First-principles data

* low-density amorphous InGaZnO4 (5.24 g/cm³), O atom (bonded to 1 In and 2 Ga; 2.97 Å from the defect) at an O vacancy holding one H (charge +1; as H on metal; the missing O was bonded to 2 Ga and 1 Zn; nearest metals Ga at 1.7 Å, Zn at 1.8 Å, Ga at 2.8 Å, Zn at 3.4 Å and Ga at 3.7 Å): LAK on r2SCAN geometries (remark: such values missed their lab check; a learned potential made the glass; the structure isn't a minimum in HSE06; includes a lasting rearrangement of the glass) ¹⁷O quadrupole coupling constant (C_Q) 5.57 MHz